Computed values

H4ScNF4 (space group I4/mcm, tetragonal) (6 GPa) was studied in PBE+D3(BJ) (remark: doubtful), where its electron effective mass equals 3.16 electron masses.
rutile GeO2 (+3% [110]/[001] shear strain) was studied in PBE, where its electron effective mass equals 0.21 electron masses.
TiO2(B) (+3.6% [010] uniaxial strain, lateral dimensions fixed) was studied in PBE (remark: doubtful), where its electron effective mass equals 2.49 electron masses. When unstrained TiO2 (anatase, I41/amd) is measured, the electron mass is 1 m_e (smallest effective mass, slightly oxygen-deficient).
Within PBE, GeSi9 (space group I-4m2) (-0.8% uniaxial strain along [100]) (remark: doubtful) is found to have an electron effective mass of 0.27 electron masses.